DFT results

Compound	Space group	Theory	Remark	Pugh's ductility index (B/G)	Longitudinal sound velocity [km s⁻¹]	vt [km s⁻¹]	Mean sound velocity vm [km s⁻¹]	Debye characteristic temperature [K]	Minimum lattice contribution to the thermal conductivity [W m⁻¹ K⁻¹]
CaInVF6	P312	r2SCAN+U	-	3.55	3.67	1.66	1.87	214	0.57
Ca3Pd3Zn	Cmcm	r2SCAN meta-GGA	metallic, and in good metals electrons carry most of the heat	2.42	4.21	2.18	2.44	259	0.61
TiZn7	Fm-3m	r2SCAN meta-GGA	metallic, and in good metals electrons carry most of the heat	2.83	4.46	2.19	2.45	299	0.82
La2SiO4I2	P-1	r2SCAN+rVV10	-	2.23	3.03	1.61	1.80	190	0.44